- Zn4SeTe3 (space group R-3m): PBEsol E_form -0.21 eV/atom
- Cd3In3Bi3SeS2 (space group Cm): r²SCAN volume 32.5 Å3/atom
- Mg3Hg2Te5 (space group R3m): HSE06 volume 34.4 Å3/atom
- Na2MnSnS4 (space group I-4), in the Na2MnSnSe4 lattice: LDA highest spin moment of any atom 4.010 μ_B